DFT results

DFT (PBE) predicts that Mn2AsCl (P4mm) (+2.4% biaxial strain in the (001) plane) has a total magnetic moment per atom of 0.00 μB/atom.